With WC, we obtain for Na2SrSe2 (P-3m1) a V/N of 28 Å³/atom. Calculations on BaCu2HfS4 (I222) (-2.4% uniaxial strain parallel to [100]) with r²SCAN yield a lattice parameter along the a axis of 6.003 Å, a unit cell dimension b of 7.605 Å, a c of 8.380 Å, a D_calc of 4.958 g/cm3, a mean NN distance of 2.339 Å and a shortest Hf–X distance (X in the first shell) of 2.400 Å. Calculations on Fe7Ga (I4/mmm) with r²SCAN yield a lattice parameter along the a axis of 4.065 Å, a c of 11.51 Å, a D_calc of 8.043 g/cm3, a mean NN distance of 2.475 Å, a shortest Fe–X distance (X in the first shell) of 2.462 Å and a maximum first-shell bond length around iron of 2.949 Å. With PET-OMat-S (machine-learned potential), we obtain for Ba4Mg (I4/m) a VRH shear modulus G of 5.91 GPa, a Young's modulus E in the Hill approximation of 14.65 GPa, a stiffness matrix element C11 of 15.87 GPa, a stiffness matrix element C12 of 6.85 GPa, a stiffness matrix element C13 of 4.84 GPa and a stiffness matrix element C33 of 19.61 GPa. With HSE06, we obtain for Cs4Mg2SnSi (Amm2) a D_calc of 3.314 g/cm3, a mean NN distance of 3.317 Å, a lattice parameter along the a axis of 6.868 Å, a unit cell dimension b of 11.99 Å, a c of 8.849 Å and a mean Mg-site bond distance (CN = 2) of 2.687 Å. Calculations on Cd3N2 (P-3m1) (on the lattice of Ca3N2) with r²SCAN yield a lowest zone-center optical phonon frequency (negative if imaginary) of -140.1 cm^-1. Calculations on Ti7NbC4 (R3m) with optB88-vdW yield a DOS within ~0.4 eV of E_F of 0.625 states/eV per atom. Calculations on RbKAu2Se2 (P-3m1) with PBEsol yield a formation energy per atom of -0.6 eV per atom. With PBEsol, we obtain for MoAlSi (P3_212) an electrical resistivity at 300 K of 43 uOhm cm. With HSE06, we obtain for In2AlNP2 (P3m1) a V/N of 20 Å³/atom. Calculations on MgAu6In (P-6m2) with PBEsol yield a V/N of 17 Å³/atom. Calculations on In2Ga3P3O3 (Pmm2) with SCAN+rVV10 (remark: doubtful: it includes the strain energy of another functional's geometry) yield a formation energy per atom of -0.9 eV per atom. With PBEsol, we obtain for Rb4HICl2 (Cmmm) (remark: doubtful) an electron band mass of 0.82 mₑ. With PBEsol, we obtain for AlSb (F-43m) a maximum zone-centre vibrational frequency of the computational cell of 311.0 cm^-1. With r2SCAN+D3(BJ), we obtain for WTiSe3Te (P3m1) a V/N of 22 Å³/atom. With PET-OMAD-S (machine-learned potential), we obtain for Zr7Au (P4/mmm) (remark: doubtful: it relaxed to a cell whose proportions differ from the given one's by over 8%) a lowest zone-center optical phonon frequency (negative if imaginary) of 72.13 cm^-1.